Task: estimate the r2SCAN result for orthorhombic Fe2SnPb3 (space group Fmm2, No. 42).
Answer: average distance between Pb and its 15 nearest neighbours 3.368 Å